Calculated properties

When Te(10-10) [P3<sub>1</sub>21] deposited on OsSb<sub>2</sub>(010) [Pnnm] is calculated with r²SCAN+rVV10, the work of interfacial separation is 0.884 J/m2, the shortest interatomic distance across the interface is 2.60 Å and the interfacial dipole is -0.205 eV.